{"formula": "L10 CrPt", "xc": "r2SCAN", "absorption of a small sphere in water (400 to 700 nm) [μm²/μm³]": 7.5, "absorption of a small sphere in water (700 to 1350 nm) [μm²/μm³]": 4.4}
{"formula": "Gd2PoS2", "sg": "P-3m1", "xc": "r2SCAN+rVV10", "distance to the next valence band of its spin [eV]": 0.00}